Simulation summary

We ran r2SCAN+U shifted to the HSE06 gap on MgMnVO4 in C2221 and found that its calculated blueshift of the absorption onset from the bandgap is 0.01 eV, its E$_{onset}$ (direct absorption, α = 10/μm) is 3.19 eV, its 589 nm absorption coefficient due to k-conserving transitions is 0.00 per μm and its ideal solar cell efficiency for a 0.5 μm thick absorber with direct absorption only is 9.0 %. We ran r2SCAN shifted to the HSE06 gap with spin–orbit coupling on RbLi2BiI6 in R-3 and found that its calculated blueshift of the absorption onset from the bandgap is 0.10 eV, its E$_{onset}$ (direct absorption, α = 10/μm) is 2.67 eV, its 589 nm absorption coefficient due to k-conserving transitions is 0.00 per μm and its ideal solar cell efficiency for a 0.5 μm thick absorber with direct absorption only is 9.3 %.